Computed values

[r2SCAN] RbInTe₂ (space group I4/mcm, no. 140): mean atomic volume = 37.5 Å^3/atom
[r²SCAN+D3(BJ)] HfPtTe4 (space group P2/m), at 4 GPa: mean atomic volume = 26.1 Å^3/atom